Simulation summary

When the neutral point defect V_{Al} (site 3 of 3) in Al5In (P4/mmm, no. 123) (54-atom cell, In-rich) is calculated with SevenNet-l3i5 (machine-learned potential), the defect formation energy is 0.30 eV.
When a neutral Ca vacancy in CaLaPd2As2 (P-3m1) (24-atom cell, from the pure elements) is calculated with DFT-r2SCAN, the defect formation energy is 4.25 eV.
We ran rSCAN on the neutral point defect V_{N} (4-fold site) in Al3NP2 (P3m1, no. 156) (36-atom cell, from the pure elements) and found that its defect formation energy is 3.60 eV.
When the neutral point defect V_{Te} (site 2 of 9) in a sheet of InBi3Sb2Te9 (30-atom cell, from the pure elements) is calculated with SevenNet-l3i5 (machine-learned potential), the defect formation energy is 0.62 eV.